Calculated properties

Compound & Space group & Method & Largest long-lived d-shell local moment in the paramagnetic state [μ_B] & Maximum instantaneous local moment of a d shell [μ_B] & Effective mass enhancement \\
\hline
tetragonal Ca$_{2}$CoNi$_{3}$P$_{4}$ & P$\bar{4}$m2, #115 & PBEsol+DMFT & 0.443 & 1.456 & 1.406 \\